{"formula": "bare W(110) versus amorphous Si3N4 with surface densities of 4.3 nm⁻² NH2 and 4.3 nm⁻² NH", "case": "initial uptake of bis(ethylbenzene)molybdenum after the inhibitor aniline (100 Pa; a full layer wherever it stays), precursor gas at 10 Pa", "xc": "transition-state theory on r2SCAN+rVV10 (no better than guessing on published processes)", "remark": "this method missed its lab check on sticking probabilities; first steps on ideal surfaces, not a film's selectivity; one patch of a glass that a learned potential made; the slab has a lower form; this approach missed its lab check on selectivity; uptake on Si3N4 is rough; uptake on W(110) may be too high", "log10[uptake rate on W(110) / uptake rate on Si3N4] at 150 °C": 18.2, "log10[uptake rate on W(110) / uptake rate on Si3N4] at 250 °C": 16.1, "log10[uptake rate on W(110) / uptake rate on Si3N4] at 350 °C": 14.6}